First-principles data

Calculations on the etch step *AlBr + *O + HBr(g) → *AlBr-Br + *O-H (HBr splitting its H-Br bond; once the site has reacted with 1 HBr) on adsorbate-free α-Al<sub>2</sub>O<sub>3</sub>(0001) (supercell cross-section 1.37 nm²) with HSE06-D3(BJ)//r2SCAN+rVV10 (remark: not checked against measurements) yield a reactant adsorption energy (negative if bound) of -1.03 eV.
Calculations on the reaction SiH2Cl2(g) + Cl* → H* + SiHCl3(g) (exchange with a surface group; the two bonds swap partners) at a surface Sn atom next to Ge on Cl-covered Ge(001)-2×1 (2.56 nm² cell) with ωB97M-V//r2SCAN+rVV10 (remark: not checked against measurements) yield an adsorption energy before reaction (negative if bound) of -0.33 eV, an energy of the separated products relative to the separated reactants of -0.20 eV, an energy of reaction from isolated reactants to adsorbed products, before any product desorbs of -0.57 eV and a desorption energy E<sub>des</sub> (gaseous product) of 0.37 eV.
With r2SCAN+rVV10, we obtain for the reaction O-H* + InMe3 → O-InMe2* + CH4 (first ligand exchange) on Si(111), with one OH on each top Si atom (slab area 1.15 nm² per cell) (remark: not checked against measurements) a reactant adsorption energy (negative if bound) of -0.84 eV, a reaction energy with reactants and products at infinite separation of -1.61 eV, an E(adsorbed products before desorption) − E(separated reactants) of -1.80 eV and a desorption energy of the gaseous byproduct of 0.19 eV.
Calculations on the etch step (*Ge)GeBr3 + HBr(g) → *GeH + GeBr4(g) (HBr breaking the last Ge-Ge back bond; once the site has reacted with 2 HBr) on Ge(100)(2×1) with two Br atoms per dimer (one on each Ge) (supercell cross-section 1.28 nm²) with rev-vdW-DF2//r2SCAN+rVV10 (remark: not checked against measurements; includes the strain of a crowded layer) yield a reactant adsorption energy (negative if bound) of -0.19 eV.
Calculations on the ligand transfer F* + AlCl2(CH3) → Cl* + AlFCl(CH3), which hands Cl to a top In atom (originally bonded to 6 F) on InF<sub>3</sub>(01-12) slab (1.17 nm^2 surface supercell) with r2SCAN+rVV10 (remark: not checked against measurements) yield an adsorption energy before reaction (negative if bound) of -2.46 eV.
Calculations on the ligand transfer F* + B(CH3)3 → CH3* + BF(CH3)2, which hands CH3 to a top Al atom (originally bonded to 5 F) on (11-20) facet of α-AlF<sub>3</sub> (1.39 nm^2 surface supercell) with HSE06-D3(BJ)//r2SCAN+rVV10 (remark: not checked against measurements) yield an adsorption energy before reaction (negative if bound) of -0.59 eV, a ΔE (separated reactants → separated products) of 0.17 eV, an energy of reaction from the isolated reactants to the adsorbed products, without desorption of -0.42 eV and a desorption energy of the product molecule of 0.59 eV.
With RPBE//r2SCAN+rVV10, we obtain for the etch step *Ga + *OH + HCl(g) → *Ga-Cl + H2O(g) (HCl turning OH into H2O; once the site has reacted with 1 HCl) on adsorbate-free β-Ga<sub>2</sub>O<sub>3</sub>(010) (supercell cross-section 1.37 nm²) (remark: not checked against measurements; the surface is metastable, as it has a lower form) a reactant adsorption energy (negative if bound) of 0.05 eV, a ΔE<sub>rxn</sub> with reactants and products at infinite separation of 0.11 eV and a ΔE<sub>rxn</sub> from isolated reactants to adsorbed products (before desorption) of -0.60 eV.
Calculations on the reaction AsH3(g) → AsH2* + H* (dissociative adsorption; AsH2 goes to the In atom and H to the As atom) at two bonded surface atoms (bare In and bare As) on bare InAs(110) (periodic surface cell, 1.57 nm²) with HSE06-D3(BJ)//r2SCAN+rVV10 (remark: not checked against measurements) yield an adsorption energy before reaction (negative if bound) of -0.75 eV and a ΔE<sub>rxn</sub> from the separated reactants to the product of -0.87 eV.